DFT results

Within r2SCAN, a dangling-bond center Ga2In≡As• with added F near the interface of Al2O3-capped In0.5Ga0.5As(110) (interface 2: lower (110) face of In0.5Ga0.5As abutting Al2O3, 1.0 Å into In0.5Ga0.5As) (remark: one site in one model; the site was built around H, so may be tight; a lower structure may be missing; the passivant doesn't stay bonded at the defect; the defect moves or rebonds away from this site; not checked against measurements) is found to have a binding energy (positive if bound) relative to interstitial F 8.0 Å into the In0.5Ga0.5As (Fermi level at mid-gap of In0.5Ga0.5As) of 0.13 eV and a binding energy (positive if bound) relative to interstitial F 8.0 Å into the In0.5Ga0.5As (Fermi level at the CBM of In0.5Ga0.5As) of 0.13 eV.